DFT results

* amorphous HfO2 with 6.7 F per nm², surface Hf atom (bonded to 5 F and O, and to N of the adsorbate; 1.7 Å below the adsorbate-free surface's top heavy atom) beside intact adsorbed N2H4, coverage 0.84 per nm²: r2SCAN+rVV10 (remark: one small patch, and a learned potential made the glass; the surface is metastable, as it has a lower form; a bond of the surface opens) minimum bond distance r_min(Hf–F) 1.91 angstrom, maximum Hf–F bond length 2.20 angstrom, Hf-O bond distance 1.98 angstrom, length of the Hf-N bond to the adsorbed species 2.46 angstrom